Crystal  Space group  Case  Method  Remark  Result
Si$_{2}$N$_{2}$O in the amorphous state  -  reaction Si-N + HCl → Si-Cl + H-N of one molecule with one Si-N bond, at one 1.73 Å bond picked for a low transition state, with the attacked Si bonded to 1 O and 3 N, and the leaving N to 3 Si at angles of 93° and 156° to the bond, with the molecule beside it, before it reacts  r²SCAN+rVV10  a learned potential made the glass  net Bader charge of the silicon atom under attack 3.09 e; QTAIM charge of the leaving N atom -2.30 e; net Bader charge on the reacting molecule's Cl -0.39 e; net Bader charge on the transferring H 0.33 e
monoclinic HfO2  P21/c  Sc on Hf's site next to W on Hf's site, charge +2, spin 1/2, about C1 symmetry, nucleus: Sc with 7 O at 2.09 to 2.30 Å, part of the defect, 2.18 Å from the atom with the most spin  DD-PBE0 on HSE06 geometries  -  site spin magnetisation (Voronoi-cell integration) -0.007 electrons